Simulation summary

SiH2I2 adsorbed on Si-terminated TaSi2(10-12) precovered with 9.2 Cl per nm², 1.53 nm² cell by rev-vdW-DF2 (remark: the surface itself rearranges; the layer rearranges into a lower form than its reference; it may split as it lands; may include a further rebuilding of the surface; the layer is metastable) -> intramolecular I–Si bond length of the adsorbed species 2.46 Å, maximum Si–H bond distance in the adsorbate 1.49 Å
SiH2I2 adsorbed on Si-terminated IrSi(011) (axes b < a < c) precovered with 4.4 PF3 per nm², 1.57 nm² cell by rev-vdW-DF2 -> intramolecular I–Si bond length of the adsorbed species 2.45 Å, intramolecular Si–H bond length of the adsorbed species 1.49 Å